First-principles data

When Fr2CeF6 [P-3m1] is calculated with r2SCAN+U, the first-neighbor distance r(Ce–F) is 2.17 Å and the first-neighbor distance r(Fr–F) is 3.14 Å.

When C17H11AuClN5Pt [Cmc21] is calculated with r2SCAN+rVV10, the first-neighbor distance r(C–H) is 1.08 Å, the first-neighbor distance r(C–N) is 1.17 Å, the first-neighbor distance r(Pt–N) is 1.93 Å, the first-neighbor distance r(Au–N) is 1.95 Å and the first-neighbor distance r(Pt–Cl) is 2.31 Å.

When KMnVCl6 [P312] is calculated with r2SCAN+U+rVV10, the first-neighbor distance r(V–Cl) is 2.40 Å, the first-neighbor distance r(Mn–Cl) is 2.53 Å and the first-neighbor distance r(K–Cl) is 3.07 Å.

When hcp Tc [P63/mmc] is calculated with DFT (r2SCAN), the minimum Tc–Tc interatomic distance is 2.70 Å.

When Zr5TaFe4 [P4/mmm] is calculated with DFT (r2SCAN), the first-neighbor distance r(Zr–Fe) is 2.75 Å and the first-neighbor distance r(Zr–Ta) is 3.02 Å.

We ran DFT (r2SCAN) on YZrCo [P21/m] and found that its first-neighbor distance r(Zr–Co) is 2.53 Å and its first-neighbor distance r(Y–Co) is 2.84 Å.

We ran r2SCAN+U on Rb2MgPu3O12 [P-1] and found that its first-neighbor distance r(Pu–O) is 1.83 Å, its first-neighbor distance r(Mg–O) is 2.04 Å and its first-neighbor distance r(Rb–O) is 3.20 Å.

When TlEuBr3 [Cmcm] is calculated with r2SCAN+rVV10, the first-neighbor distance r(Eu–Br) is 2.97 Å and the first-neighbor distance r(Tl–Br) is 3.26 Å.

When ScHf4Zr4 [I4/mmm] is calculated with DFT (r2SCAN), the minimum Hf–Hf interatomic distance is 3.10 Å, the minimum Zr–Zr interatomic distance is 3.14 Å and the first-neighbor distance r(Sc–Zr) is 3.21 Å.

We ran DFT (r2SCAN) on Cr32N3 [P2/m] and found that its first-neighbor distance r(Cr–N) is 1.91 Å and its minimum Cr–Cr interatomic distance is 2.44 Å.

We ran DFT (r2SCAN) on strontium hydroxide iodide [C2/m] and found that its first-neighbor distance r(O–H) is 0.96 Å, its first-neighbor distance r(Sr–O) is 2.48 Å and its first-neighbor distance r(H–I) is 3.13 Å.

When K3YF7 [Cm] is calculated with DFT (r2SCAN), the first-neighbor distance r(Y–F) is 2.18 Å and the first-neighbor distance r(K–F) is 2.59 Å.

When BaBi2CuS4 [Cmcm] is calculated with r2SCAN+rVV10, the first-neighbor distance r(Cu–S) is 2.37 Å, the first-neighbor distance r(Bi–S) is 2.73 Å and the first-neighbor distance r(Ba–S) is 3.21 Å.

We ran r2SCAN+U on Rb2Cr2O(AsO4)2 [Pnma] and found that its first-neighbor distance r(As–O) is 1.65 Å, its first-neighbor distance r(Cr–O) is 1.92 Å and its first-neighbor distance r(Rb–O) is 2.68 Å.

We ran DFT (r2SCAN) on CaYRh4Ge4 [P4/mmm] and found that its first-neighbor distance r(Rh–Ge) is 2.43 Å, its first-neighbor distance r(Y–Ge) is 3.18 Å and its first-neighbor distance r(Ca–Ge) is 3.20 Å.

When TlEuMo2O8 [P4/nnc] is calculated with DFT (r2SCAN), the first-neighbor distance r(Mo–O) is 1.77 Å, the first-neighbor distance r(Eu–O) is 2.42 Å and the first-neighbor distance r(Tl–O) is 3.02 Å.

We ran DFT (r2SCAN) on Ba2Au3Zn4Bi [P-4m2] and found that its first-neighbor distance r(Au–Zn) is 2.59 Å, its first-neighbor distance r(Zn–Bi) is 2.83 Å and its first-neighbor distance r(Ba–Zn) is 3.48 Å.

When AgAu6Zn3 [P21/m] is calculated with DFT (r2SCAN), the first-neighbor distance r(Au–Zn) is 2.65 Å, the minimum Au–Au interatomic distance is 2.83 Å and the first-neighbor distance r(Ag–Au) is 2.90 Å.

When Ca8PtAu2 [C2/m] is calculated with DFT (r2SCAN), the first-neighbor distance r(Ca–Pt) is 2.78 Å and the first-neighbor distance r(Ca–Au) is 2.96 Å.

We ran DFT (r2SCAN) on tricesium phosphate [Pnma] and found that its first-neighbor distance r(P–O) is 1.55 Å and its first-neighbor distance r(Cs–O) is 2.94 Å.

We ran DFT (r2SCAN) on BaAgGaSn2 [I-4m2] and found that its first-neighbor distance r(Ag–Sn) is 2.82 Å, its first-neighbor distance r(Ga–Sn) is 2.82 Å and its first-neighbor distance r(Ba–Ag) is 3.75 Å.

We ran DFT (r2SCAN) on SrSc4S6 [Cmcm] and found that its first-neighbor distance r(Sc–S) is 2.51 Å and its first-neighbor distance r(Sr–S) is 2.90 Å.

When orthorhombic germanium monotelluride is calculated with r2SCAN+rVV10, the first-neighbor distance r(Ge–Te) is 2.85 Å.

We ran DFT (r2SCAN) on Sr2AgGa5 [Cmcm] and found that its minimum Ga–Ga interatomic distance is 2.59 Å, its first-neighbor distance r(Ag–Ga) is 2.62 Å, its first-neighbor distance r(Sr–Ga) is 3.20 Å and its first-neighbor distance r(Sr–Ag) is 3.33 Å.

We ran r2SCAN+U on Cs2NaNpF6 [Fm-3m] and found that its first-neighbor distance r(Na–F) is 2.31 Å, its first-neighbor distance r(Np–F) is 2.31 Å and its first-neighbor distance r(Cs–F) is 3.26 Å.

We ran DFT (r2SCAN) on Ba2Au3Zn6 [P-62m] and found that its minimum Zn–Zn interatomic distance is 2.53 Å, its first-neighbor distance r(Au–Zn) is 2.66 Å and its first-neighbor distance r(Ba–Au) is 3.34 Å.

We ran DFT (r2SCAN) on Hf6MnIr5 [Immm] and found that its first-neighbor distance r(Hf–Ir) is 2.71 Å and its first-neighbor distance r(Hf–Mn) is 2.80 Å.

We ran DFT (r2SCAN) on Ba2CmRuO6 [Fm-3m] and found that its first-neighbor distance r(Ru–O) is 1.96 Å, its nearest-neighbour distance d(Cm–O) is 2.27 Å and its first-neighbor distance r(Ba–O) is 2.99 Å.

When KCaIrH6 [F-43m] is calculated with DFT (r2SCAN), the first-neighbor distance r(Ir–H) is 1.67 Å, the first-neighbor distance r(Ca–H) is 2.67 Å and the first-neighbor distance r(K–H) is 2.67 Å.

We ran DFT (r2SCAN) on Y6Ag5Ge [Cmmm] and found that its first-neighbor distance r(Y–Ag) is 3.05 Å and its first-neighbor distance r(Y–Ge) is 3.10 Å.

When KAgBaCl4 [P21/m] is calculated with r2SCAN+rVV10, the first-neighbor distance r(Ag–Cl) is 2.46 Å, the first-neighbor distance r(Ba–Cl) is 3.06 Å and the first-neighbor distance r(K–Cl) is 3.08 Å.

When Y3Pd3Zn8 [Immm] is calculated with DFT (r2SCAN), the minimum Zn–Zn interatomic distance is 2.53 Å, the first-neighbor distance r(Pd–Zn) is 2.60 Å and the first-neighbor distance r(Y–Zn) is 2.98 Å.